[SevenNet-l3i5 (machine-learned potential)] double perovskite RuLa2LiO6, -2.4% biaxial strain in the (001) plane: strain energy per atom = 6.773 meV/atom, average of the two in-plane principal stresses (tension taken as positive) = -3.605 GPa
[r2SCAN] Pt3Ru4 in I4/mmm: electronic density of states near the Fermi level (within about 0.2 eV) = 0.819 states/eV per atom
[r2SCAN] LaY2RhPd2Ge3 in Amm2: electronic density of states near the Fermi level (within about 0.2 eV) = 0.396 states/eV per atom
[HSE06] AuMn4Ta in F-43m: electronic density of states near the Fermi level (within about 0.2 eV) = 0.361 states/eV per atom, electron spin polarization in an energy window around E_F = 34.72 %, highest spin moment of any atom = 4.053 Bohr magnetons